First-principles data

Q: What does r²SCAN on HSE06 geometries give for the Ca_Hf-N_O associate in m-hafnium(IV) oxide (charge +1, spin 1, on the O site with 3 Hf at a mean 2.08 Å, about C1 symmetry, nucleus: Hf with 6 O at 2.04 to 2.20 Å and 1 N at 2.30 Å, 2.3 Å from the atom with the most spin)?
A: The Voronoi atomic spin population ρ is 0.015 electrons.